Relaxed structures from a DFT study of C on P's site at the P core of the Lomer edge dislocation in GaP (F-43m)

They can include metastable forms and reference structures, such as a clean host or a free molecule. Learned potentials proposed many of the starting structures, and made any amorphous part.

The defect in the dipole's cell (CGa280P279, charge +1), relaxed in r2SCAN:
560
Lattice="19.1433 -19.3605 -1.9294 19.1434 19.3605 1.9258 0 0 15.4207" pbc="T T T"
Ga 19.143 -17.295 -0.003
P 17.333 -15.866 -0.004
P 21.17 -15.919 -0.005
Ga 19.661 -11.77 -0.005
Ga 23.499 -11.808 -0.005
Ga 15.915 -11.664 -0.004
Ga 12.154 -11.526 -0.003
P 25.496 -10.459 -0.003
P 21.6 -10.389 -0.005
P 10.209 -10.261 -0.001
P 14.076 -10.26 -0.004
P 17.826 -10.33 -0.005
Ga 8.282 -6.417 0.002
Ga 12.126 -6.417 -0.004
Ga 15.883 -6.311 -0.006
Ga 19.61 -6.222 -0.004
Ga 23.466 -6.205 -0.003
Ga 27.387 -6.122 -0.003
Ga 31.318 -6.122 -0.002
P 10.207 -5.168 0
P 6.451 -5.024 0.003
P 13.96 -5.022 -0.004
P 17.669 -4.842 -0.003
P 21.481 -4.824 -0.003
P 25.366 -4.763 -0.002
P 33.338 -4.764 -0.001
P 29.352 -4.649 -0.002
Ga 8.986 -1.198 0
Ga 11.413 -1.201 -0.001
Ga 5.307 -0.793 0.001
Ga 15.1 -0.793 -0.001
Ga 1.453 -0.712 0.001
Ga 18.962 -0.713 -0.001
Ga 22.853 -0.661 0
Ga 35.852 -0.661 -0.002
Ga 26.821 -0.533 0.01
Ga 31.887 -0.532 0.009
P 18.776 -18.644 1.925
Ga 21.394 -14.552 1.922
Ga 17.575 -14.506 1.92
P 23.408 -13.206 1.922
P 19.54 -13.138 1.921
P 15.837 -12.983 1.924
Ga 10.208 -8.97 1.919
Ga 14.074 -8.974 1.923
Ga 17.835 -8.994 1.923
Ga 21.61 -8.999 1.923
Ga 25.492 -9.025 1.924
P 8.274 -7.705 1.928
P 12.144 -7.705 1.924
P 15.949 -7.625 1.924
P 19.7 -7.589 1.924
P 23.539 -7.611 1.924
P 27.422 -7.563 1.925
Ga 10.197 -3.893 1.927
Ga 6.558 -3.716 1.932
Ga 13.845 -3.714 1.923
Ga 17.48 -3.487 1.925
Ga 21.304 -3.449 1.925
Ga 25.244 -3.36 1.925
Ga 33.462 -3.36 1.925
Ga 29.354 -3.211 1.925
P 8.446 -2.439 1.926
P 11.957 -2.442 1.928
P 4.902 -2.131 1.928
P 15.508 -2.13 1.927
P 19.296 -2.064 1.926
P 23.158 -2.027 1.926
P 35.545 -2.027 1.924
P 27.165 -1.912 1.926
P 31.54 -1.912 1.925
Ga 7.854 1.825 1.926
Ga 12.55 1.822 1.929
Ga 3.873 2.013 1.926
Ga 16.538 2.01 1.928
Ga 20.416 2.063 1.927
Ga 24.236 2.129 1.926
Ga 34.47 2.131 1.923
Ga 27.869 2.804 1.926
Ga 30.836 2.804 1.925
P 10.206 2.976 1.927
P 5.986 3.323 1.925
P 14.426 3.317 1.931
P 18.387 3.437 1.93
P 22.228 3.493 1.929
P 25.8 3.795 1.926
P 32.904 3.795 1.924
C 29.352 4.062 1.925
Ga 8.271 7.414 1.926
Ga 12.144 7.413 1.928
Ga 16.058 7.55 1.93
Ga 19.897 7.587 1.93
Ga 23.645 7.696 1.928
Ga 27.407 7.835 1.926
P 10.208 8.879 1.927
P 14.063 8.9 1.928
P 17.959 8.967 1.93
P 21.733 9.028 1.93
P 25.486 9.1 1.928
Ga 23.672 13.047 1.93
Ga 19.948 13.137 1.928
Ga 16.095 13.155 1.928
P 18.078 14.535 1.927
P 21.888 14.516 1.928
Ga 29.353 5.169 3.554
Ga 19.659 -11.771 3.849
Ga 15.911 -11.666 3.85
Ga 12.121 -11.552 3.815
P 21.597 -10.389 3.85
P 10.209 -10.256 3.848
P 14.054 -10.284 3.837
Ga 35.852 -0.661 3.85
Ga 26.82 -0.531 3.841
Ga 31.888 -0.53 3.84
P 28.236 1.353 3.819
P 30.468 1.352 3.819
Ga 25.667 5.114 3.844
Ga 33.038 5.114 3.841
P 27.481 6.519 3.82
P 31.224 6.519 3.818
Ga 19.16 -17.298 3.851
P 17.359 -15.862 3.85
P 21.18 -15.919 3.85
Ga 23.498 -11.808 3.85
P 25.496 -10.459 3.851
P 17.822 -10.331 3.851
Ga 8.283 -6.419 3.856
Ga 12.125 -6.419 3.851
Ga 15.883 -6.311 3.851
Ga 19.61 -6.222 3.851
Ga 23.465 -6.205 3.852
Ga 27.387 -6.122 3.852
Ga 31.318 -6.122 3.853
P 10.207 -5.169 3.855
P 6.452 -5.025 3.858
P 13.959 -5.023 3.851
P 17.669 -4.842 3.853
P 21.481 -4.824 3.852
P 25.366 -4.764 3.851
P 33.338 -4.764 3.852
P 29.353 -4.65 3.852
Ga 8.986 -1.2 3.855
Ga 11.413 -1.202 3.855
Ga 5.307 -0.793 3.856
Ga 15.101 -0.794 3.854
Ga 1.453 -0.713 3.855
Ga 18.962 -0.714 3.854
Ga 22.853 -0.661 3.852
P 7.416 0.503 3.853
P 12.994 0.497 3.858
P 3.507 0.666 3.854
P 16.906 0.663 3.857
P 20.784 0.715 3.855
P 24.674 0.793 3.855
P 34.032 0.794 3.851
Ga 10.207 4.448 3.854
Ga 6.153 4.711 3.852
Ga 14.258 4.707 3.857
Ga 18.163 4.805 3.856
Ga 21.985 4.853 3.853
P 8.249 5.964 3.854
P 12.166 5.963 3.855
P 16.149 6.149 3.857
P 20.019 6.218 3.857
P 23.724 6.377 3.856
Ga 10.209 10.327 3.854
Ga 14.068 10.335 3.855
Ga 17.948 10.359 3.857
Ga 21.723 10.365 3.858
Ga 25.484 10.386 3.856
P 16.02 11.748 3.856
P 23.609 11.734 3.858
P 12.139 11.797 3.855
P 19.858 11.769 3.856
Ga 18.255 15.911 3.854
Ga 22.074 15.873 3.855
P 20.261 17.296 3.853
P 29.352 4.158 5.69
Ga 27.441 7.808 5.743
P 18.779 -18.644 5.779
Ga 21.396 -14.552 5.778
Ga 17.581 -14.505 5.777
P 23.409 -13.206 5.778
P 19.543 -13.136 5.778
P 15.835 -12.989 5.778
Ga 10.208 -8.973 5.777
Ga 14.065 -8.988 5.767
Ga 17.833 -8.995 5.778
Ga 21.609 -8.999 5.778
Ga 25.492 -9.025 5.779
P 8.274 -7.708 5.782
P 12.143 -7.708 5.777
P 15.941 -7.634 5.774
P 19.699 -7.589 5.779
P 23.538 -7.611 5.779
P 27.421 -7.563 5.78
Ga 10.197 -3.896 5.783
Ga 6.558 -3.717 5.787
Ga 13.845 -3.715 5.778
Ga 17.48 -3.488 5.781
Ga 21.304 -3.449 5.78
Ga 25.245 -3.358 5.776
Ga 33.461 -3.358 5.776
Ga 29.354 -3.209 5.778
P 8.447 -2.441 5.781
P 11.956 -2.443 5.784
P 4.902 -2.131 5.783
P 15.507 -2.131 5.782
P 19.295 -2.065 5.782
P 23.157 -2.026 5.779
P 35.546 -2.026 5.778
P 27.166 -1.905 5.77
P 31.539 -1.905 5.769
Ga 7.857 1.825 5.781
Ga 12.547 1.822 5.784
Ga 3.879 2.013 5.781
Ga 16.531 2.009 5.783
Ga 20.399 2.061 5.782
Ga 24.194 2.128 5.779
Ga 34.512 2.129 5.776
Ga 27.722 2.593 5.766
Ga 30.982 2.593 5.766
P 10.206 2.976 5.782
P 5.989 3.323 5.78
P 14.422 3.317 5.786
P 18.378 3.438 5.785
P 22.202 3.496 5.783
P 25.768 3.785 5.773
P 32.936 3.784 5.771
Ga 8.271 7.414 5.781
Ga 12.144 7.413 5.783
Ga 16.059 7.55 5.784
Ga 19.899 7.586 5.784
Ga 23.649 7.694 5.782
P 10.208 8.879 5.782
P 14.064 8.9 5.783
P 17.961 8.967 5.784
P 21.737 9.027 5.785
P 25.508 9.076 5.769
Ga 23.672 13.047 5.786
Ga 19.948 13.137 5.784
Ga 16.095 13.155 5.783
P 18.078 14.535 5.782
P 21.889 14.516 5.784
Ga 19.162 -17.299 7.707
P 17.361 -15.862 7.706
P 21.181 -15.919 7.706
Ga 19.661 -11.77 7.706
Ga 23.499 -11.807 7.706
Ga 15.912 -11.67 7.706
Ga 12.142 -11.519 7.708
P 25.496 -10.459 7.707
P 21.599 -10.388 7.706
P 10.209 -10.253 7.709
P 14.072 -10.265 7.706
P 17.822 -10.332 7.705
Ga 8.283 -6.423 7.712
Ga 12.125 -6.423 7.707
Ga 15.877 -6.321 7.705
Ga 19.609 -6.222 7.706
Ga 23.465 -6.204 7.706
Ga 27.387 -6.122 7.707
Ga 31.319 -6.122 7.707
P 10.207 -5.173 7.71
P 6.454 -5.027 7.713
P 13.958 -5.026 7.706
P 17.663 -4.849 7.707
P 21.48 -4.824 7.707
P 25.366 -4.762 7.704
P 33.338 -4.763 7.705
P 29.352 -4.65 7.705
Ga 8.986 -1.2 7.71
Ga 11.413 -1.203 7.71
Ga 5.308 -0.793 7.71
Ga 15.1 -0.794 7.709
Ga 1.454 -0.713 7.71
Ga 18.96 -0.714 7.708
Ga 22.849 -0.664 7.708
Ga 35.856 -0.663 7.706
Ga 26.802 -0.562 7.705
Ga 31.904 -0.561 7.704
P 7.416 0.503 7.708
P 12.993 0.497 7.713
P 3.509 0.666 7.708
P 16.904 0.663 7.711
P 20.78 0.716 7.71
P 24.668 0.794 7.708
P 34.037 0.795 7.705
P 28.234 1.316 7.704
P 30.47 1.315 7.704
Ga 10.207 4.448 7.71
Ga 6.154 4.711 7.708
Ga 14.257 4.707 7.712
Ga 18.16 4.805 7.712
Ga 21.979 4.854 7.71
Ga 25.665 5.094 7.703
Ga 33.04 5.094 7.699
Ga 29.353 5.349 7.662
P 8.249 5.964 7.709
P 12.165 5.964 7.711
P 16.148 6.15 7.713
P 20.016 6.22 7.713
P 23.726 6.371 7.71
P 27.427 6.572 7.702
P 31.278 6.572 7.699
Ga 10.209 10.327 7.71
Ga 14.068 10.335 7.71
Ga 17.95 10.359 7.712
Ga 21.725 10.364 7.712
Ga 25.493 10.372 7.699
P 16.021 11.748 7.71
P 23.617 11.724 7.708
P 12.139 11.797 7.71
P 19.86 11.768 7.712
Ga 18.256 15.911 7.709
Ga 22.075 15.872 7.712
P 20.262 17.295 7.709
P 18.779 -18.644 9.635
Ga 21.396 -14.552 9.634
Ga 17.581 -14.505 9.635
P 23.409 -13.206 9.633
P 19.543 -13.136 9.633
P 15.835 -12.988 9.635
Ga 10.208 -8.973 9.642
Ga 14.065 -8.988 9.645
Ga 17.833 -8.995 9.633
Ga 21.61 -8.998 9.634
Ga 25.492 -9.024 9.635
P 8.274 -7.708 9.642
P 12.143 -7.708 9.637
P 15.941 -7.634 9.637
P 19.699 -7.589 9.634
P 23.539 -7.609 9.634
P 27.421 -7.562 9.635
Ga 10.197 -3.896 9.636
Ga 6.558 -3.717 9.641
Ga 13.845 -3.716 9.632
Ga 17.479 -3.489 9.633
Ga 21.302 -3.45 9.635
Ga 25.24 -3.365 9.635
Ga 33.466 -3.365 9.635
Ga 29.354 -3.218 9.635
P 8.447 -2.441 9.636
P 11.956 -2.443 9.639
P 4.903 -2.132 9.637
P 15.507 -2.131 9.636
P 19.294 -2.065 9.635
P 23.156 -2.027 9.636
P 35.547 -2.027 9.634
P 27.162 -1.917 9.636
P 31.543 -1.916 9.635
Ga 7.857 1.825 9.636
Ga 12.547 1.822 9.639
Ga 3.88 2.012 9.636
Ga 16.53 2.009 9.638
Ga 20.397 2.06 9.638
Ga 24.188 2.123 9.637
Ga 34.518 2.125 9.633
Ga 27.709 2.587 9.635
Ga 30.995 2.587 9.635
P 10.206 2.976 9.638
P 5.99 3.323 9.635
P 14.421 3.317 9.641
P 18.377 3.438 9.64
P 22.2 3.496 9.639
P 25.763 3.783 9.636
P 32.941 3.783 9.634
P 29.352 4.141 9.635
Ga 8.271 7.414 9.637
Ga 12.144 7.414 9.638
Ga 16.058 7.55 9.64
Ga 19.897 7.587 9.64
Ga 23.648 7.69 9.638
Ga 27.42 7.841 9.636
P 10.208 8.879 9.637
P 14.063 8.9 9.639
P 17.959 8.968 9.64
P 21.737 9.025 9.64
P 25.49 9.096 9.639
Ga 23.678 13.037 9.64
Ga 19.95 13.137 9.639
Ga 16.096 13.156 9.637
P 18.079 14.535 9.637
P 21.894 14.51 9.638
Ga 19.16 -17.298 11.563
P 17.359 -15.863 11.562
P 21.18 -15.919 11.561
Ga 19.659 -11.771 11.562
Ga 23.498 -11.808 11.561
Ga 15.911 -11.666 11.563
Ga 12.121 -11.552 11.601
P 25.496 -10.459 11.562
P 21.598 -10.389 11.561
P 10.209 -10.257 11.571
P 14.054 -10.284 11.575
P 17.822 -10.331 11.56
Ga 8.283 -6.418 11.568
Ga 12.125 -6.419 11.563
Ga 15.883 -6.311 11.559
Ga 19.61 -6.222 11.561
Ga 23.466 -6.204 11.563
Ga 27.387 -6.122 11.564
Ga 31.318 -6.122 11.564
P 10.207 -5.169 11.565
P 6.452 -5.025 11.568
P 13.959 -5.023 11.562
P 17.669 -4.842 11.562
P 21.481 -4.824 11.563
P 25.366 -4.762 11.566
P 33.338 -4.762 11.566
P 29.352 -4.65 11.565
Ga 8.986 -1.2 11.565
Ga 11.413 -1.202 11.565
Ga 5.308 -0.793 11.566
Ga 15.099 -0.794 11.564
Ga 1.455 -0.715 11.565
Ga 18.959 -0.715 11.564
Ga 22.849 -0.665 11.565
Ga 35.856 -0.664 11.563
Ga 26.802 -0.561 11.566
Ga 31.904 -0.56 11.565
P 7.416 0.503 11.563
P 12.993 0.497 11.568
P 3.509 0.666 11.563
P 16.904 0.663 11.566
P 20.78 0.715 11.565
P 24.668 0.794 11.566
P 34.037 0.795 11.562
P 28.234 1.316 11.566
P 30.47 1.316 11.566
Ga 10.207 4.448 11.565
Ga 6.154 4.711 11.563
Ga 14.257 4.707 11.568
Ga 18.16 4.805 11.568
Ga 21.979 4.854 11.568
Ga 25.665 5.094 11.57
Ga 33.04 5.095 11.567
Ga 29.353 5.349 11.608
P 8.249 5.964 11.564
P 12.165 5.963 11.566
P 16.148 6.15 11.568
P 20.016 6.22 11.568
P 23.726 6.371 11.567
P 27.427 6.572 11.571
P 31.278 6.572 11.569
Ga 10.209 10.328 11.565
Ga 14.068 10.336 11.566
Ga 17.949 10.36 11.568
Ga 21.725 10.364 11.568
Ga 25.493 10.372 11.578
P 16.02 11.75 11.566
P 23.617 11.724 11.572
P 12.139 11.798 11.565
P 19.86 11.769 11.566
Ga 18.257 15.911 11.565
Ga 22.076 15.871 11.564
P 20.263 17.295 11.562
P 18.776 -18.644 13.49
Ga 21.394 -14.552 13.489
Ga 17.576 -14.506 13.492
P 23.408 -13.206 13.488
P 19.54 -13.138 13.489
P 15.837 -12.984 13.488
Ga 10.208 -8.97 13.499
Ga 14.074 -8.974 13.489
Ga 17.835 -8.993 13.488
Ga 21.61 -8.999 13.489
Ga 25.492 -9.025 13.49
P 8.274 -7.704 13.495
P 12.144 -7.705 13.491
P 15.949 -7.625 13.487
P 19.701 -7.589 13.489
P 23.539 -7.611 13.49
P 27.422 -7.563 13.491
Ga 10.197 -3.893 13.492
Ga 6.557 -3.716 13.497
Ga 13.845 -3.714 13.488
Ga 17.48 -3.487 13.49
Ga 21.304 -3.449 13.491
Ga 25.245 -3.358 13.495
Ga 33.461 -3.358 13.495
Ga 29.354 -3.209 13.492
P 8.446 -2.44 13.492
P 11.957 -2.442 13.495
P 4.902 -2.131 13.493
P 15.508 -2.13 13.492
P 19.296 -2.064 13.492
P 23.157 -2.026 13.493
P 35.546 -2.026 13.491
P 27.167 -1.905 13.501
P 31.539 -1.905 13.5
Ga 7.857 1.825 13.491
Ga 12.547 1.822 13.494
Ga 3.879 2.012 13.492
Ga 16.531 2.009 13.494
Ga 20.399 2.06 13.493
Ga 24.194 2.128 13.495
Ga 34.512 2.129 13.491
Ga 27.722 2.593 13.504
Ga 30.983 2.593 13.504
P 10.206 2.976 13.493
P 5.989 3.323 13.49
P 14.422 3.317 13.496
P 18.378 3.437 13.495
P 22.202 3.496 13.495
P 25.768 3.785 13.499
P 32.936 3.784 13.497
Ga 8.271 7.414 13.492
Ga 12.144 7.414 13.493
Ga 16.059 7.55 13.495
Ga 19.899 7.587 13.496
Ga 23.649 7.694 13.495
Ga 27.441 7.808 13.529
P 10.208 8.879 13.493
P 14.064 8.9 13.494
P 17.961 8.967 13.495
P 21.737 9.027 13.495
P 25.507 9.076 13.508
Ga 23.672 13.048 13.495
Ga 19.948 13.137 13.494
Ga 16.095 13.156 13.495
P 18.078 14.536 13.493
P 21.888 14.516 13.492
P 29.352 4.158 13.581
P 7.415 0.503 15.418
P 12.994 0.498 15.423
P 3.507 0.666 15.419
P 16.906 0.663 15.422
P 20.784 0.716 15.421
P 24.674 0.793 15.419
P 34.032 0.793 15.416
Ga 10.207 4.448 15.421
Ga 6.153 4.711 15.418
Ga 14.258 4.707 15.423
Ga 18.163 4.805 15.423
Ga 21.985 4.853 15.425
Ga 25.668 5.113 15.429
Ga 33.037 5.113 15.426
P 8.249 5.964 15.42
P 12.166 5.963 15.421
P 16.149 6.149 15.424
P 20.019 6.218 15.424
P 23.724 6.376 15.421
Ga 10.209 10.327 15.42
Ga 14.068 10.335 15.421
Ga 17.948 10.359 15.423
Ga 21.723 10.365 15.423
Ga 25.484 10.386 15.421
P 16.02 11.748 15.421
P 23.609 11.734 15.421
P 12.139 11.797 15.421
P 19.858 11.769 15.421
Ga 18.255 15.911 15.42
Ga 22.074 15.873 15.421
P 20.261 17.296 15.419
P 28.236 1.352 15.452
P 30.468 1.351 15.451
P 27.481 6.519 15.453
P 31.224 6.519 15.45
Ga 29.353 5.169 15.716
